Calculated properties

The removal of one surface atom as Ti(g) on initially bare TiN(100), after replacing 11.2 N per nm² by 2 O each (0.71 nm² cell) was studied in RPBE//r²SCAN+rVV10 (remark: not checked against measurements; a rebuilt layer, which a real surface needn't reach; an upper bound), where its lowest-energy removal cost among the sites examined, any ligands taken off the surface equals 7.22 eV.